Simulation summary

Ba1 Cr1 S2 (001) (space group P4/nmm, No. 129), S-terminated, with Ba beneath | DFT-r2SCAN | γ_surf: 0.4 J m⁻²
Hf1 S1 Se2 (100) (space group P2_1/m, No. 11), Se-terminated, with Hf beneath | r2SCAN+rVV10 | γ_surf: 0.3 J m⁻²
Bi2FeSbO8 (space group Cmmm), (001) surface, ending in half a plane of FeO2 over Bi | DFT-r2SCAN | γ_surf: 0.4 J m⁻²
Ba1 N1 Rh1 (001) (space group P4_2/mmc, No. 131), terminated by a half-occupied layer of Ba, with RhN beneath | DFT-r2SCAN | γ_surf: 0.9 J m⁻²